Computed values

According to DFT-PBE, CdMgO$_{2}$ (Cm) has a mean interatomic distance between magnesium and its 4 nearest neighbouring atoms of 2.015 angstrom. According to DFT-r2SCAN, In$_{2}$MgN$_{6}$Si$_{2}$Zn (P1) (superlattice period 1 + 1) has a mean interatomic distance between magnesium and its 4 nearest neighbouring atoms of 2.082 angstrom. According to DFT-PBE, CdMgS$_{3}$TeZn$_{2}$ (Pmm2) (superlattice period 1 + 1) has a mean interatomic distance between magnesium and its 4 nearest neighbouring atoms of 2.472 angstrom. According to DFT-PBEsol, MgS$_{6}$Si$_{2}$Zn (P1) (superlattice period 2 + 2) has a mean interatomic distance between magnesium and its 4 nearest neighbouring atoms of 2.456 angstrom. At the DFT-PBEsol level, Cd$_{2}$MgTe$_{4}$Zn (Pmm2) (superlattice period 1 + 1) shows a mean interatomic distance between magnesium and its 4 nearest neighbouring atoms of 2.784 angstrom.